First-principles data

Compound  Symmetry  Functional  Average bond length from Si to its 10 closest atoms [angstrom]  Average bond length from Ge to its 10 closest atoms [angstrom]
Ti3SiGe5  C2, monoclinic  DFT (r2SCAN)  2.742  2.755